r2SCAN meta-GGA run on InGaZnO4 (amorphous, low density, 5.53 g/cm³), O atom (bonded to 3 In and 1 Zn at 2.05 to 2.15 Å), quenched structure 6, no defects (remark: such values missed their lab check; a learned potential made the glass) finished: quadrupole coupling C_Q of ¹⁷O = -2.94 MHz, field-gradient asymmetry η = 0.16